{"compound": "amorphous Ta2O5 with 4.7 OH/nm²", "system": "reaction O-H* + Si(nPr)(OMe)3 → O-Si(nPr)(OMe)2* + MeOH (Si(nPr)(OMe)3 = trimethoxy(propyl)silane), 1.27 nm² supercell, gas pressure 10 Pa", "method": "transition-state theory on r2SCAN+rVV10", "remark": "this method missed its lab check on sticking probabilities; one patch of a glass that a learned potential made; the saddle may be that of another motion; the slab has a lower form", "Arrhenius activation energy of the reaction from the adsorbed state (250 °C) [eV]": 1.10, "log10 of the prefactor of the reaction from the adsorbed state in s⁻¹ (250 °C)": 13.1, "log10 of the rate constant of the reaction from the adsorbed state in s⁻¹ (250 °C)": 2.4, "log10 of the reaction probability per collision (250 °C)": -4.7}
{"compound": "thermal ALD of molybdenum films on Mo(111) from MoO2Cl2, with H2O as the second reactant", "system": "doses: 10 Pa for 2 s then 100 Pa for 10 s, with 5 s purges", "method": "a mean-field microkinetic model on rev-vdW-DF2 (worse than guessing on published processes)", "remark": "this model missed its lab check; no growth of Mo, with solid MoO2 favoured; that may be false, as this functional puts deposition too far uphill", "net Mo growth per cycle (100 °C) [atoms/nm²]": 0.00, "net Mo growth per cycle (200 °C) [atoms/nm²]": 0.00, "net Mo growth per cycle (300 °C) [atoms/nm²]": 0.00, "net Mo growth per cycle (400 °C) [atoms/nm²]": 0.00}
{"compound": "amorphous SiO2 with 4.1 OH/nm²", "system": "reaction Mo(CO)6 → Mo(CO)5* + CO at a full inhibitor layer of pivalic acid (bound by tBuCOOH + OH* → C5H9O2* + H2O; 2.8 per nm²), slab cell with a surface area of 1.45 nm²", "method": "r2SCAN+rVV10", "remark": "one patch of a glass that a learned potential made; the slab has a lower form", "reacting Mo-O distance at the transition state [Å]": 3.01, "reacting Mo-C distance at the transition state [Å]": 3.11}
{"compound": "hydrogen atom transfer from adsorbed cyclo[CH2CH2CHCHCH] to the N/Ti-terminated TiN(100) surface to leave adsorbed cyclopentadiene", "method": "rev-vdW-DF2", "remark": "not checked against measurements", "reaction energy (each species adsorbed separately) [eV]": 0.91}
{"compound": "underdense amorphous InGaZnO4 of density 5.53 g/cm³", "system": "O atom (neighbours Ga at 1.82 Å (which has 4 O), Zn at 1.94 Å (4 O), In at 2.13 Å (4 O); 2.93 Å from the defect) at an O vacancy holding one H (charge -1; as H on metal; the missing O was bonded to 1 In and 2 Ga; nearest metals Ga at 1.6 Å, In at 2.1 Å, Ga at 2.5 Å, Zn at 3.4 Å and In at 3.5 Å)", "method": "r2SCAN ΔSCF", "remark": "not checked against measurements; a learned potential made the glass; metals trap two of the electrons, and in HSE06 such forms are almost never as stable as charge +1; includes a lasting rearrangement of the glass; without the cell's charged background, about 0.2 eV higher per unit of positive charge", "core-level O 1s binding-energy shift (relative to its element's mean in the defect-free film) [eV]": 0.04}
{"compound": "Ru", "space_group": "P63/mmc", "system": "solute Si on the (0001) surface, unreconstructed, with the A step (close-packed, with a square microfacet), on the vicinal (01-19) surface with terraces 10.5 Å wide on average, between A and B steps in turn, one Si per 8.1 Å of step, with Si in place of a step-edge Ru atom", "method": "PBEsol", "height above the unrelaxed step edge [Å]": -0.15, "offset from the unrelaxed step edge towards the lower terrace [Å]": -0.22, "shortest Si-Ru distance [Å]": 2.49}
{"compound": "zircon-type hafnium silicate", "system": "Sn incorporated on the Hf sublattice (SnHf), lowest-energy configuration for each charge state", "method": "HSE06", "remark": "not checked against measurements", "transition level above valence band (0/-2) [eV]": 5.10, "pressure coefficient of the transition level's height above the valence band (0/-2) [meV/GPa]": 63, "pressure coefficient of the transition level's depth below the conduction band (0/-2) [meV/GPa]": -39}
{"compound": "amorphous HfO2 with 6.7 OH/nm²", "system": "reaction [C6H5N]H* + HfCp(NMe2)3 → [C6H5N]Hf(C5H5)(NMe2)2* + HNMe2 (HfCp(NMe2)3 = (cyclopentadienyl)tris(dimethylamido)hafnium) at a full inhibitor layer of aniline (bound by aniline + OH* → C6H6N* + H2O; 4.2 per nm²), less one molecule per cell,, slab cell with a surface area of 1.19 nm²", "method": "rev-vdW-DF2//r2SCAN+rVV10", "remark": "not checked against measurements; one patch of a glass that a learned potential made; the separated products may be too high", "reaction energy (from the separated reactants to the separated products) [eV]": 0.28}